Calculated properties

Calculations on the (11-20) surface of BaCu (R-3m) (6.6 Å film) with rev-vdW-DF2 yield a density of states N(E) averaged over approximately E_F ± 0.2 eV of 0.735 states/eV per atom.

Calculations on a slab cut parallel to the (100) plane of Fe₃Ir₈ (approx. thickness: 8 Å, orientation: {510} (parent cubic basis), substitution: Pt for outermost Ir) with PBEsol yield a density of states N(E) averaged over approximately E_F ± 0.2 eV of 1.290 states/eV per atom, a spin polarisation in the vicinity of the Fermi level of -3.50 % and a largest local magnetic moment (spin contribution) of 2.673 μB.

With HSE03, we obtain for Sc₂Zr₃Zn₂ (R3m) (remark: doubtful: the average over energy may be far from the value at the Fermi level itself, and can even change the other way) a density of states N(E) averaged over approximately E_F ± 0.2 eV of 0.405 states/eV per atom.

With optB88-vdW, we obtain for BaPdP (P6̄m2) a density of states N(E) averaged over approximately E_F ± 0.2 eV of 0.506 states/eV per atom and an average Fermi velocity of 5.257 10⁵ m/s.

With WC, we obtain for the (110) facet of MgYNiCu (F4̄3m) (11.4 Å thick film) a density of states N(E) averaged over approximately E_F ± 0.2 eV of 0.712 states/eV per atom.

With HSE06, we obtain for the (001) facet of Sc₆FeZn₅ (Immm) (6.9 Å thick film) a density of states N(E) averaged over approximately E_F ± 0.2 eV of 0.545 states/eV per atom.

Calculations on 9R lithium with PBEsol yield a density of states N(E) averaged over approximately E_F ± 0.2 eV of 0.492 states/eV per atom and an average Fermi velocity of 7.686 10⁵ m/s.

Calculations on the (010) surface of Hf2N (Pnnm) (8.2 Å film) with HSE06 yield a density of states N(E) averaged over approximately E_F ± 0.2 eV of 0.626 states/eV per atom.

Calculations on the (001) facet of ordered W₀.₆Mo₀.₄Ge₀.₄Si₁.₆ (C2/m) (11.4 Å thick film) with LDA yield a density of states N(E) averaged over approximately E_F ± 0.2 eV of 0.504 states/eV per atom.

With r2SCAN, we obtain for Rh2AgSi (P4/mmm) a density of states N(E) averaged over approximately E_F ± 0.2 eV of 0.443 states/eV per atom and an average Fermi velocity of 5.446 10⁵ m/s.

With r2SCAN+SOC, we obtain for the (110) surface of V3PdCu (I4mm) (6.4 Å film) a density of states N(E) averaged over approximately E_F ± 0.2 eV of 0.999 states/eV per atom.

With AM05, we obtain for Cu₃Al₅ (C2/m) a density of states N(E) averaged over approximately E_F ± 0.2 eV of 0.324 states/eV per atom.

With HSE06, we obtain for TaNbSi (Fmmm) a density of states N(E) averaged over approximately E_F ± 0.2 eV of 0.427 states/eV per atom.

Calculations on the (112̄0) facet of Nb₂GaC (niobium gallium carbide) (R3̄m) (6.2 Å thick film) with r2SCAN yield a density of states N(E) averaged over approximately E_F ± 0.2 eV of 0.585 states/eV per atom.

Calculations on the (110) facet of MnCo₃B₂ (Fmm2) (5.4 Å thick film) with PBEsol yield a density of states N(E) averaged over approximately E_F ± 0.2 eV of 0.883 states/eV per atom, a spin polarisation in the vicinity of the Fermi level of -19.64 % and a largest local magnetic moment (spin contribution) of 2.973 μB.

Calculations on a slab cut parallel to the (010) plane of Ca₃PdCu (≈8-Å-thick layer, indices in the ordered crystal's lattice basis) with r2SCAN yield a density of states N(E) averaged over approximately E_F ± 0.2 eV of 0.541 states/eV per atom.

Calculations on the (112̄0) facet of Pd₂NiGe₄ (R3̄m) (9.6 Å thick film) with HSE06 yield a density of states N(E) averaged over approximately E_F ± 0.2 eV of 0.361 states/eV per atom.

Calculations on TiNbRu₃Al (Amm2) with vdW-DF-cx yield a density of states N(E) averaged over approximately E_F ± 0.2 eV of 0.208 states/eV per atom.

Calculations on CaAlSi (I4₁md) with PBEsol yield a density of states N(E) averaged over approximately E_F ± 0.2 eV of 0.354 states/eV per atom, a Hill-averaged shear modulus G_H of 44.75 GPa, an aggregate Young's modulus Y (VRH) of 108.9 GPa, a single-crystal elastic constant C11 of 112.7 GPa, a single-crystal elastic constant C12 of 27.24 GPa and a single-crystal elastic constant C13 of 36.69 GPa.

Calculations on MgHf₂Ni₂ (P4/mbm) with r2SCAN yield a density of states N(E) averaged over approximately E_F ± 0.2 eV of 0.662 states/eV per atom.

With WC, we obtain for RbO₂F₂ (C2/m) a density of states N(E) averaged over approximately E_F ± 0.2 eV of 0.862 states/eV per atom.

With HSE06, we obtain for a slab cut parallel to the (101̄0) plane of Mg₃RhCu₂In₃ (≈13-Å-thick layer, indices in the ordered crystal's lattice basis) a density of states N(E) averaged over approximately E_F ± 0.2 eV of 0.386 states/eV per atom.

Calculations on the (0001) facet of PtNi₂Ge₄ (R3̄m) (16.9 Å thick film) with PBEsol yield a density of states N(E) averaged over approximately E_F ± 0.2 eV of 0.358 states/eV per atom.

Calculations on Sc₂HfNiCu₂Al₃ (Amm2) with optB86b-vdW yield a density of states N(E) averaged over approximately E_F ± 0.2 eV of 0.529 states/eV per atom.